First-principles data

SiSe2 in Pa-3 / r2SCAN+D3(BJ) (remark: doubtful: it includes the strain energy of another functional's geometry) / E − E(Ibam) 466.7 meV/atom
S2 Si1 in P6₃/mmc / DFT (r2SCAN) (remark: doubtful: it includes the strain energy of another functional's geometry) / E − E(Ibam) 626.6 meV/atom
HT-clinoenstatite MgSiO₃ / rigid-ion Morse (force field) / E − E(Ibam) -70.20 meV/atom
ilmenite-type ZnSiO₃ / AM05 (remark: doubtful: it includes the strain energy of another functional's geometry) / E − E(Ibam) 62.47 meV/atom